Zn₅MgCs₄Te₈ [I222, #23] was studied in Meep, on r²SCAN with the gap of HSE06, where its WGP transmission T (λ = 248 nm) equals 41 %.

Within an index that was given by hand, V₂Ti₃O₁₁ [C2/c, #15] (gap: HSE06, wavelength: 248, period: 100, width: 30, height: 150) (remark: with an index that was given by hand) is found to have a WGP transmission T (λ = 248 nm) of 41 %, a film n at 248 nm of 2.77 and an Im(ñ) of the film at 248 nm of 1.61.